compound	space group	system	method	remark	result
gaseous InMe(PH3)	-	name: methyl(phosphine)indium	binary-encounter-Bethe (BEB) theory on Hartree-Fock orbitals with an ωB97M-V threshold	not checked against measurements	k_iz (Maxwellian, T_e = 2 eV) 1.2e-15 m³/s; k_iz (Maxwellian, T_e = 3 eV) 6.1e-15 m³/s; k_iz (Maxwellian, T_e = 5 eV) 2.7e-14 m³/s; k_iz (Maxwellian, T_e = 10 eV) 1.1e-13 m³/s
alpha-quartz SiO2(0001) bearing 9.7 geminal silanol groups per square nanometer	-	surface O atom (bonded to H and Si, and to Zr of the adsorbate; donating an H bond to O; 0.1 Å above the adsorbate-free surface's top heavy atom; one of 2 alike) beside intact adsorbed ZrCl4, surface coverage 0.70 nm⁻²	r2SCAN+rVV10	-	bonded O–H distance 0.99 Å; bonded O–Si distance 1.67 Å; O(surface)-Zr(adsorbate) bond distance 2.33 Å; hydrogen-bond distance from the donated H to the O acceptor 1.95 Å
amorphous Si3N4 film surface with NH2 and NH site densities of 4.3 and 4.3 nm⁻², respectively	-	reaction C2H5S2* + H* → ethanedithiol at a full inhibitor layer of 1,2-ethanedithiol (bound by ethanedithiol + NH2* → C2H5S2* + NH3; 3.4 per nm²), 1.16 nm² supercell	r2SCAN+rVV10	one patch of a glass that a learned potential made; the reference surface relaxed to a lower form; the slab has a lower form	H–S separation at the saddle point for the bond that forms 1.45 Å; d_TS(N–H) of the bond cleaved in the reaction 1.69 Å; d_TS(S–Si) of the bond cleaved in the reaction 2.34 Å; lower bound on the imaginary frequency along the reaction coordinate at the transition state 659 cm⁻¹
clean (100) surface of MgO	-	Si atom (bonded to 3 C and Cl) of intact adsorbed SiMe3Cl, surface coverage 0.71 nm⁻²	r2SCAN ΔSCF on r2SCAN+rVV10 geometries	not checked against measurements; at best metastable, as a reacted form is lower	Si 2p3/2 core-level shift with respect to Si bound to 3 C and Cl in gaseous trimethylchlorosilane -0.45 eV; initial-state part of the Si 2p3/2 shift (relative to Si bonded to 3 C and Cl in gaseous SiMe3Cl) 0.41 eV; final-state (screening) part of the Si 2p3/2 shift (relative to Si bonded to 3 C and Cl in gaseous SiMe3Cl) -0.86 eV
NH3 adsorbed on Ge(111), with one H on each top Ge atom	-	coverage 0.80 per nm², intact	r2SCAN+rVV10	-	shortest non-bonded adsorbate N to surface Ge distance 3.46 Å; largest change in d(N–H) from the free to the adsorbed molecule 0.001 Å
3C-SiC	#216	Cl substitutional on C, 1E20 defects/cc, defect charge +3, free-carrier scattering off	HSE06 (partly with r2SCAN force constants) + T-matrix and Boltzmann transport	the same calculation in r2SCAN missed its lab check on dopants that give free carriers; the defect's scattering is probably a little low; may not be converged in the phonon mesh; from a small supercell, whose images affect the defect strongly	κ_L (300 K, defect IFC perturbation only) 304 W/m-K
ClF3 on amorphous InGaZnO4 with 6.9 OH/nm²	-	not dissociated, surface concentration 0.86E14 cm-2	r2SCAN+rVV10	one small patch, and a learned potential made the glass; the surface is metastable, as it has a lower form; at best metastable, as a reacted form is lower in r2SCAN+rVV10	q_ads (Bader, net) -0.27 e; adsorption-induced vacuum level shift -0.14 eV
gaseous Os(C7H10)(C6H6) (C7H10 has SMILES CC1=CCCC=C1)	-	from the crystal with space group P212121, 4 formula units per primitive cell, hypothetical packing copied from the Ru analogue	rev-vdW-DF2	-	dipole moment magnitude 1.42 D; mean Os-C bond length 2.207 Å
ligand redistribution ScCl3(g) + SiH2I2(g) → ScCl2I(g) + SiH2ClI(g)	-	-	ωB97X-D3(BJ)	-	entropy of activation at 298 K and 1 bar (singlet pathway, from separated reactants) -171.4 J/(mol K); ΔE_ZPE (singlet TS minus separated reactants) 3.2 kJ/mol
the Σ5 (210)[001] symmetric tilt grain boundary in rock-salt TaC	-	-	RPBE	not checked against measurements	work of separation 2.68 J m-2
ferroelectric orthorhombic HfO2	-	H interstitial defect, using elemental reference phases for the atomic chemical potentials	r2SCAN with HSE06 band edges	a lower state may be missing; not checked against measurements	energy of defect formation with the Fermi level at the gap centre 0.53 eV; favored charge state for the Fermi level at the gap center 1 e
polar o-HfO2 with 12.5% of the cations replaced by Ti	-	zero external stress, single Hf28Ti4O64 SQS cell, concerted ferroelectric switching by O migration across the cation layers via Pbcm	DFT-r2SCAN	not checked against measurements	energy barrier to polarisation reversal, ΔE_b 147.5 meV per formula unit; end-point energy difference of the switching path (final minus initial) at fixed dopant arrangement -0.1 meV per formula unit; spontaneous polarization P_s (half the switched charge along c) 72.4 μC/cm2
aqueous-phase [Pb(C2H7NO)(H2O)4]2+	-	distorted pentagonal pyramidal, singlet, ligand bound by 1 alcohol OH and 1 amine N, protonated at coordinated alcohol O; ligand, in any protonation state: ethanolamine	ωB97M-V/SMD//B3LYP-D4 with no outer waters	-	highest occupied molecular orbital (HOMO) energy -10.248 eV; energy of the lowest unoccupied molecular orbital (which may be diffuse) 0.543 eV; Gibbs energy of solvation in a continuum solvent -850.3 kJ/mol; dipole moment (origin at the center of mass) 3.39 D
bare molybdenum(110)	-	reaction SiMe2(NMe2)2 → C6H17N2Si* + H* (by C-H scission; SiMe2(NMe2)2 = bis(dimethylamino)dimethylsilane), 1.12 nm² supercell	RPBE//r2SCAN+rVV10	r2SCAN+rVV10 missed its lab check on barriers	E_TS relative to the separated reactants 1.06 eV
bare TiN(100) slab	-	reaction OctSH → C8H17S* + H* (by S-H scission, with the H going to the surface's N; OctSH = 1-octanethiol), 1.78 nm² supercell	r2SCAN+rVV10	this method missed its lab check on barriers	activation barrier from the adsorbed state 0.28 eV; E_TS relative to the separated reactants -1.23 eV
OH/H-terminated Si(100)-(2×1) (one of each per dimer, all OH on the same side of the dimer row)	-	Ta atom (bonded to 5 N, and to O of the surface) of intact adsorbed Ta(NMe2)5, surface coverage 0.85 nm⁻²	PBEsol ΔSCF on r2SCAN+rVV10 geometries	its lab check passed, but had no case like this; its calibration, in a metal, may not carry over; less sure for a transition metal in a compound	E_B(Ta 4f7/2) (adsorbate-free surface E_vac = 0, calibrated to one experimental line) 28.44 eV
bare tungsten(110)	-	reaction HfCp(NMe2)3 → C11H22HfN3* + H* (by C-H scission; HfCp(NMe2)3 = (cyclopentadienyl)tris(dimethylamido)hafnium) at a full inhibitor layer of butanoic acid (bound by nPrCOOH → C4H7O* + O* + ½ H2; 4.0 per nm²), surface cell area 1.48 nm², p = 10 Pa	transition-state theory on rev-vdW-DF2//r2SCAN+rVV10	not checked against measurements; with estimated vibrations	k_B T² d ln k/dT for the reaction from the adsorbed state at 250 °C 0.85 eV; log10 of the first-order rate constant for reaction of the adsorbed species, in s⁻¹, at 250 °C 0.0; log10 of the probability of reaction per gas-surface collision at 250 °C -11.8
BMe3 adsorbed on bare cubic TaN(100), distorted	-	not dissociated, surface concentration 0.65E14 cm-2	r2SCAN+rVV10	the thin slab distorts; the surface is metastable, as it has a lower form	energy cost of deforming the surface to its adsorbed geometry 0.14 eV; adsorbate preparation energy 1.33 eV; interaction energy between the deformed adsorbate and the deformed surface -2.92 eV; dispersion component of the adsorption energy from the nonlocal correlation functional -0.46 eV
clean (111) surface of iridium	-	surface Ir atom (bonded to 9 Ir, and to Al of the adsorbate; level with the adsorbate-free surface's top heavy atom) beside intact adsorbed AlEt3, surface coverage 0.98 nm⁻²	RPBE ΔSCF on r2SCAN+rVV10 geometries	its lab check passed, but had no case like this; partly dissociated, with a bond stretched by over 18%	E_B(Ir 4f7/2) (E_F = 0, calibrated to one experimental line) 60.29 eV; Ir 4f7/2 core-level shift with respect to the substrate line -0.52 eV
Ti–Lu pair (neutral atoms, isolated)	-	energetically most favorable electronic state identified	scalar-relativistic r2SCAN	-	E(HOMO) at a distance of 2.2 Å -3.33 eV
Os	P63/mmc	free-standing 4.97 nm thick (0001) film, 23 atomic layers, 300 K, current along [1-100]	PBEsol on rescaled r2SCAN geometries	not checked against measurements	G_ball/W 76.7 G₀/nm; ballistic conductance per unit area 1.20 ×10¹⁵ S/m²; Sharvin conductance per unit area relative to the bulk value 1.06; conductivity normalised by its bulk value at the same constant τ 0.984
gaseous RuFCl2⁺	-	triplet, cation of: dichlorofluororuthenium	PBE0-D3(BJ)//ωB97X-D3(BJ)	a ground state's spin is unsure	electronic energy of the quintet relative to the triplet 0.01 eV
LuPd2Si	#62	r2SCAN-relaxed structure, c < b < a	PBEsol + Boltzmann transport with a constant mean free path	the same calculation in r2SCAN missed its lab check; so anisotropic that a polycrystal's value can lie far from the mean	Hall carrier concentration n_H at 295 K (from the magnitude of the mean R_H) 1.27 ×10²² cm⁻³; ratio of Hall mobility to mean free path (in nm) at 295 K 1.74 cm²/(V s)
amorphous ternary oxide containing gallium and zinc in a mole ratio of 2 to 1	-	Zn atom (bonded to 4 O; 2.45 Å from the defect) at interstitial H (charge +1; as a hydroxyl; nearest metals Ga at 2.4 Å, Zn at 2.5 Å, Ga at 2.7 Å, Ga at 2.8 Å and Zn at 2.8 Å)	DFT-r2SCAN	not checked against measurements; a learned potential made the glass; without the cell's charged background, about 0.2 eV higher per unit of positive charge; with the core hole its sign may differ	Zn 1s binding energy shift without final-state effects, relative to the Zn average in the defect-free film 0.24 eV; Zn 1s BE shift (initial state only, same atom, defective minus pristine) 0.53 eV
amorphous Al2O3 on single-layer MoS2	-	Al atom (bonded to 4 O at 1.72 to 1.81 Å; 1.9 Å into the amorphous Al2O3 from the interface) in a stack	r2SCAN ΔSCF on HSE06+D3(BJ) geometries	atoms' shifts narrowly missed their lab check; one small model of the interface; the frozen core made Al's shifts 12% off in test molecules	ΔBE(Al 2p) vs. the amorphous Al2O3 interior mean 0.61 eV
C	Fd-3m	interstitial Pd	DD-RSH-CAM	a lower state may be missing; a further charge may be stable; this method missed its lab check	highest stable charge q 2 e; minimum stable charge state -2 e
aqueous half-reaction [MoOF3(OH)(H2O)]⁻ + e⁻ ⇌ [MoF3(OH)3]²⁻	-	-	PBE0-D3(BJ)/SMD//B3LYP-D4 with no outer waters and a literature proton hydration energy	the same calculation in ωB97M-V/SMD missed its lab check; the method's mean absolute error on like measurements is 0.38 V; a species may have a lower form	standard reduction potential on the SHE scale -1.16 V
polar orthorhombic (Pca21) HfO2 with Sc on 12.5% of the cation sites and F on 6.25% of the anion sites	-	stress-free, one quasi-random Hf28Sc4O60F4 cell, single domain, axis 1 the long one and 3 along the polarization as counted from fluorite	DFT-r2SCAN	not checked against measurements	piezoelectric modulus d33 -1.2 pm/V; piezoelectric modulus d31 -3.6 pm/V; piezoelectric modulus d32 -1.9 pm/V; piezoelectric modulus d15 -3.7 pm/V; piezoelectric modulus d24 5.5 pm/V; effective d33,f of a film clamped by its substrate, along c -2.72 pm/V
Co(iPr-amd)2 adsorbed on Co/Si-terminated CoSi(100)	-	iPr-amd: N,N'-diisopropylacetamidinate	optB88-vdW//rev-vdW-DF2	the same calculation in rev-vdW-DF2 missed its lab check on binding energies; close to its periodic image, so may depend on the cell's size	ΔG of adsorption at 200 °C and a pressure of 10 Pa, harmonic adsorbate model -2.55 eV; ΔG of adsorption at 300 °C and a pressure of 10 Pa, harmonic adsorbate model -2.17 eV; ΔG of adsorption at 400 °C and a pressure of 10 Pa, harmonic adsorbate model -1.79 eV
aqueous [Ta(C6H5O7)(OH)3]⁻	-	distorted octahedral, singlet, ligand bound by 1 alcohol O and 2 carboxyl O, protonated at carboxyl O; ligand, in any protonation state: citrate	B3LYP-D4/C-PCM with no outer waters	-	highest ν_harm 3821 cm⁻¹
Al_Ta in the TaC(001)/m-HfO2(001)/TaC(001) stack	-	in the interfacial atomic layer of the electrode at interface 1, 5 C and 1 O nearest neighbours, areal density 7.5×10¹³ cm⁻²	DFT-HSE06	one site in one model; includes another atom's leaving its site	Bader charge of the Al atom 2.34 e
the first intermediate in the aqueous cleavage of the Si-C bond of SiF3-CH3 (a cluster model of a low-k organosilicate) by F⁻	-	4 further explicit waters, etchant at 1 mol/L, associative path; at this point: adduct	ωB97M-V/SMD//B3LYP-D4	-	Wiberg bond order between the central Si and the leaving C 0.79; IAO partial charge of the central Si 1.95 e; IAO charge q(C) of the leaving atom -0.94 e